When Al3Cu2Sm6Zn in No. 65 is calculated with DFT-PBEsol, the average distance between Cu and its 8 nearest neighbours is 3.061 Å. When Sr6Mg3ZnCu2 in Cmmm is calculated with DFT-r2SCAN, the average distance between Cu and its 8 nearest neighbours is 3.296 Å. We ran DFT-PBEsol on Al3CuSm6Zn2 in No. 65 and found that its average distance between Cu and its 8 nearest neighbours is 3.085 Å. When CoCuTa10 in No. 12 is calculated with DFT-r2SCAN, the average distance between Cu and its 8 nearest neighbours is 2.790 Å and the average distance between Co and its 8 nearest neighbours is 2.751 Å.